{"compound": "CaSe2Sr", "space_group": "R-3m, rhombohedral", "method": "r2SCAN+rVV10", "volume per atom [Å3/atom]": 28}
{"compound": "BGeNaO3", "space_group": "P63, hexagonal", "method": "HSE06", "calculated minimum direct band gap [eV]": 4.90, "calculated band gap with SOC [eV]": 4.83, "density ρ [g/cc]": 2.41, "energy relative to competing phases [meV per atom]": 59}
{"compound": "F16K7NaNb8O16", "space_group": "P1, triclinic", "method": "r2SCANh", "heat of formation [eV/atom]": -3.1}
{"compound": "AlS", "space_group": "P2/m", "method": "HSE06", "calculated E_gap [eV]": 2.6}
{"compound": "Cu2Fe2O13Sr2Y4", "space_group": "C2/c, monoclinic", "method": "r2SCAN+U", "density ρ [g/cc]": 5.53, "energy relative to competing phases [meV per atom]": 6}
{"compound": "MgCoAlO4", "space_group": "Imma", "method": "r2SCAN+U", "total magnetic moment per atom [μB/atom]": 0.0}
{"compound": "CsGa4Na3Sb16", "space_group": "P21/m, monoclinic", "method": "r2SCAN+rVV10", "total magnetic moment per atom [μB/atom]": 0.0}
{"compound": "YMgTe2", "space_group": "P-3m1", "method": "vdW-DF-cx", "heat of formation [eV/atom]": -1.1}
{"compound": "alpha-AgS2Sb", "space_group": "C2/c, monoclinic", "method": "a fit to the RPA's screening (on r2SCAN's bands)", "screening wavenumber [Å⁻¹]": 1.26}
{"compound": "Al2NiSr", "space_group": "Cmcm, orthorhombic", "method": "r²SCAN", "B0 [GPa]": 60}
{"compound": "InNaSb2", "space_group": "P21, monoclinic", "method": "AMSET without the carriers' screening of phonons (r2SCAN's bands fitted to HSE06's, with spin-orbit coupling)", "μp at 600 K from AMSET [cm² V⁻¹ s⁻¹]": 26, "p-type PF_max (AMSET, 600 K) [μW/(cm K²)]": 17.1, "Seebeck coefficient calculated with AMSET at 600 K and a hole concentration of 10¹⁹ cm⁻³ [uV/K]": 365, "maximum p-type thermoelectric figure of merit at 600 K (assumed κL)": 0.48, "AMSET hole mobility along the second-best axis at 600 K [cm² V⁻¹ s⁻¹]": 27, "intrinsic hole–polar-phonon scattering rate at 600 K [per ps]": 85.2}
{"compound": "cubic O2Sn", "space_group": "Pa-3, cubic", "method": "HSE06", "calculated minimum direct band gap [eV]": 2.79, "density ρ [g/cc]": 7.61, "energy relative to competing phases [meV per atom]": 115, "measured": "O2Sn (tetragonal, P42/mnm): band gap = 3.6 eV, density = 6.95 g/cm³ (293 K)"}